First-principles data

* Ruddlesden-Popper Sr₂MoO₄: PBEsol (remark: without LO-TO splitting) ω_max(Γ) 700 cm-1
* MgFeClBr3, sheet: WC E_vac − EF 5.11 eV
* Pb3Co2Si4O14 [C2]: r2SCAN net spin moment 0.35 μB/atom
* HfP₂S₆ [No. 43]: r2SCAN maximum distance from S to its first-shell neighbors 2.031 Å
* MgCoO₂ [No. 47], +2% biaxial strain in the (100) plane: AM05 largest on-site spin moment 2.289 μ_B
* HfZrS₂Se₂ [No. 164], +3% uniaxial strain along [1-100]: PBE+D3(BJ) mean transverse strain ε_trans -0.518 %
* Sc2CN [P4/mmm]: PET-MAD-S 1.6 (machine-learned potential) enthalpy of formation -1.25 eV/atom
* TiCoCu [Imma]: EAM (force field) polycrystalline shear modulus in the Voigt-Reuss-Hill approximation 61.78 GPa, Hill-averaged Young's modulus 161.8 GPa, Poisson's ratio (Hill) 0.309, vL (polycrystal) 5.622 km s⁻¹, transverse wave speed cT in a polycrystalline solid 2.953 km s⁻¹, Debye temperature (elastic) 414.9 K